Simulation summary

[HSE06] silver indium selenide in P4_2/m, No. 84, uniaxial [100] strain of -1%: theoretical VBM–CBM gap = 3.2 eV; vs lab value: unstrained AgInSe2 (chalcopyrite, I-42d): band gap = 1.2 eV (298 K)
[mBJ] Mg3Zn3Se5Te in P3m1, No. 156: theoretical VBM–CBM gap = 2.1 eV
[AM05] BaSrCa4P4 in C2/m, No. 12: theoretical VBM–CBM gap = 1.5 eV
[vdW-DF-C09] SnCl3Br in Pmn2_1, No. 31: theoretical VBM–CBM gap = 2.7 eV